First-principles data

We ran r²SCAN+rVV10 on Ba3S4I2 [C2/c, No. 15] and found that its enthalpy of formation is -1.9 eV/atom.